Simulation summary

formula	space group	case	functional	only stable charge state [e]
zinc-blende GeSi	F-43m	Pb on Si's site	DD-RSH-CAM	0.00